{"compound": "dissociation of adsorbed Ta(CH₃O)₃N to adsorbed Ta(CH₃O)₂N and CH₃O on N-terminated ε-TaN(101̄1)", "method": "rev-vdW-DF2", "Ta-O distance in the transition state (breaking bond) [Å]": 2.79, "magnitude of the transition state's imaginary frequency (rigid slab) [cm-1]": 89, "net Bader charge on the adsorbate in the transition state [e]": -0.93, "zero-point correction to the forward barrier [eV]": -0.03}